DFT results

K$_6$TiMnO$_7$ (No. 7) / PBE+U / ΔE$_f$: -2.17 eV per atom
zircon-type ScPO4 (I41/amd) / MACE-MPA-0 (machine-learned potential) / ΔE$_f$: -3.07 eV per atom
Zn2PbSn (Pm) / MACE-MPA-0 (machine-learned potential) (remark: doubtful) / ΔE$_f$: 0.09 eV per atom
Co$_3$Ag (No. 44) / WC (remark: doubtful: it includes the strain energy of another functional's geometry) / ΔE$_f$: 0.33 eV per atom